Computed values

θ-Al<sub>2</sub>O<sub>3</sub> (C2/m), migration of the S interstitial, path: the lowest for long-range travel along one line, charge -2
functional: DFT (r2SCAN)
remark: not checked against measurements
minimum eigenvalue of ΔP<sub>ij</sub> = P<sub>ij</sub>(saddle) − ⟨P<sub>ij</sub>(ground state)⟩, averaged over orientations, P being the elastic dipole tensor (positive for expansion): -15.8 eV
intermediate principal component of the activation elastic dipole, saddle point minus orientation-averaged ground state (positive if it expands the crystal): -0.3 eV
ΔP<sub>max</sub>, largest principal elastic dipole of the transition state after subtracting the orientation-averaged ground-state dipole (positive for dilatation of the crystal): 16.7 eV